Calculated properties

TM run on Ba2PoMnO6 (Fm-3m, #225), neutral antisite Mn on the Po sublattice, 40-atom cell, from the pure elements (remark: not the ground state; doubtful: it includes the strain energy of another functional's geometry) finished: ΔEf = -0.82 eV
PET-OMAD-S (machine-learned potential) run on CaMgZn2Al2 (P-3m1, #164), neutral vacancy on the Mg sublattice, 36-atom cell, from the pure elements finished: ΔEf = 0.95 eV
HSE06 run on HfZrCS (R3m, #160), neutral antisite Zr on the Hf sublattice, 28-atom cell, from the pure elements (remark: doubtful: it includes the strain energy of another functional's geometry) finished: ΔEf = -0.11 eV
PBEsol run on Nb3Mo3CoAl (R3, #146), neutral vacancy on the Nb sublattice, 32-atom cell, from the pure elements finished: ΔEf = 3.17 eV
MACE-MPA-0 (machine-learned potential) run on ZrO2 (C2/m, #12), neutral vacancy on the Zr sublattice (site 2 of 2), 36-atom cell, O-rich finished: ΔEf = 5.20 eV
PBEsol run on Ba2InGa3Ge4 (P-4m2), neutral Ga vacancy (5-fold site), 30-atom cell, from the pure elements finished: ΔEf = 0.99 eV
AM05 run on Ag5Al (Cmmm), neutral Ag vacancy (site 1 of 3), 36-atom cell, Ag-rich (remark: doubtful: it includes the strain energy of another functional's geometry) finished: ΔEf = 1.10 eV
LDA run on MgZrGa6 (P4/mmm, #123), neutral antisite Ga on the Mg sublattice, 32-atom cell, from the pure elements (remark: doubtful: it includes the strain energy of another functional's geometry) finished: ΔEf = 0.51 eV
SG4 run on Ir3Al4 (R-3m), neutral Al-on-Ir antisite (11-fold site), 28-atom cell, Al-rich (remark: doubtful: it includes the strain energy of another functional's geometry) finished: ΔEf = -0.97 eV
r2SCAN+rVV10 run on Hf6NiTe2 (P31m, #157), neutral antisite Ni on the Hf sublattice (14-fold site), 27-atom cell, from the pure elements (remark: doubtful: it includes the strain energy of another functional's geometry) finished: ΔEf = 1.21 eV
PET-OMAD-S (machine-learned potential) run on WMo3S2Se6 (Pm, #6), neutral vacancy on the Se sublattice (site 1 of 6), 24-atom cell, from the pure elements (remark: doubtful: it includes the strain energy of another functional's geometry) finished: ΔEf = 3.00 eV
OFR2 run on NaLi2AcP2 (P-3m1), neutral Li-on-Na antisite, 54-atom cell, from the pure elements (remark: doubtful: it includes the strain energy of another functional's geometry) finished: ΔEf = -0.22 eV